Calculated properties

compound; space group; method; electronic permittivity by r2SCAN; measured
ZnGeN2; I-42d; DFT (r2SCAN); 5.65; -
Ca5Ga6O14; Cmc21; DFT (r2SCAN); 3.23; -
CaIrO3-type Al2O3; Cmcm; DFT (r2SCAN); 3.28; Al2O3 (phase not stated): electronic permittivity 3.13
La3O6Sc; No. 148; DFT (r2SCAN); 4.10; -
CdCu2S3SeSi; No. 8; DFT (r2SCAN); 7.16; -
Hg2ZnS3; Cmc21; DFT (r2SCAN); 7.60; -
Cd4S5Zn; No. 82; DFT (r2SCAN); 5.50; -
LiErS2; R-3m; DFT (r2SCAN); 5.39; -
NbBO4; I41/amd; DFT (r2SCAN); 5.47; -
zinc-blende BP; No. 216; DFT (r2SCAN); 8.74; electronic permittivity 8.2 (zinc-blende)
Al2SSe2; No. 9; DFT (r2SCAN); 4.98; -
Br2S2; No. 41; DFT (r2SCAN); 4.34; -
Sr2BN2Br; R-3m; DFT (r2SCAN); 3.37; -
Al2S2Te; No. 9; DFT (r2SCAN); 5.64; -
AlSbTeZn; No. 160; DFT (r2SCAN); 9.02; -
ZnBe2Te3; Cc; DFT (r2SCAN); 7.23; -
RbScTe3Zn; No. 63; DFT (r2SCAN); 7.14; -
Ge4P6Ra3; No. 11; DFT (r2SCAN); 9.22; -
LaV3O9; C2221; DFT (r2SCAN); 3.67; -
AgMg2AlSe4; Pmn21; DFT (r2SCAN); 4.99; -
BiInTe; No. 62; DFT (r2SCAN); 14.46; -